Calculated properties

Calculations on the etch step (*Si)2SiF2 + HF(g) → (*Si)SiF3 + *SiH (HF breaking the Si-Si back bond; once the site has reacted with 1 HF) on Si(100)-(2×1) surface with every surface dimer terminated by one H per atom (in-plane supercell area: 1.18 nm2) with ωB97M-V//r²SCAN+rVV10 (remark: r2SCAN+rVV10 missed its lab check on barriers) yield a forward activation barrier starting from the adsorbed reactant of 1.73 eV, an energy of the transition state relative to the isolated reactants of 1.45 eV and a transition-state energy relative to the final state, ETS − EFS of 2.78 eV.
With rev-vdW-DF2//r²SCAN+rVV10, we obtain for MoO2Cl2 adsorbed on a full inhibitor layer of ethanol (bound by EtOH → C2H5O* + ½ H2; 6.7 per nm²), less one molecule per cell, on clean TiN(100) surface (1.78 nm² periodic slab model) (remark: not checked against measurements) a molecular adsorption energy (negative if bound) of -3.37 eV.
With harmonic transition-state theory on optB88-vdW//rev-vdW-DF2, we obtain for the reaction Ru(PhEt)(chd)* → Ru(cyclo[C(CHCH3)CHCHCHCHCH])(chd)* + H* on Ru(10-11) (PhEt: ethylbenzene, chd: 1,3-cyclohexadiene) (remark: the same calculation in rev-vdW-DF2 missed its lab check on barriers) a base-10 logarithm of the forward reaction rate constant in s⁻¹ at 200 °C of 8.4, a base-10 logarithm of the forward reaction rate constant in s⁻¹ at 300 °C of 9.2, a base-10 logarithm of the forward reaction rate constant in s⁻¹ at 400 °C of 9.8, a log10 of the reverse rate coefficient in s⁻¹ per surface site at 300 °C, for unit coverages of the reacting species of -20.3 and a log10 of the probability of reaction per surface impingement from the gas at 300 °C of 0.0.
Calculations on O2 on Se's site in free-standing monolayer PdSe2 (pentagonal) with rev-vdW-DF2 (remark: such values missed their lab check) yield a trap level Et − Ev (0/-) of 1.60 eV, a trap depth Ec − Et (0/-) of -0.21 eV and a vacuum-referenced (0/-1) charge transition level of -4.00 eV.